DFT results

* Al-doped 3C-SiC (F-43m, 7.6×10²⁰ cm⁻³, 1.56% of Si sites substituted), neutral dopants in a periodic supercell, undoped r2SCAN lattice parameters: r2SCAN meta-GGA (remark: the same calculation in HSE06 missed its lab check) SOC-induced change in optical effective mass (undoped host, rigid bands, same hole concentration) 1 %
* Bi-doped Si (Fd-3m, 3.9×10²⁰ cm⁻³, 0.781 at.% substitutional Bi), neutral dopants in a periodic supercell, undoped r2SCAN lattice parameters: r2SCAN meta-GGA (remark: the same calculation in HSE06 missed its lab check) relative shift in the optical (conductivity) effective mass caused by the spin–orbit interaction (undoped host, rigid-band model, matched electron concentration) 0.0 %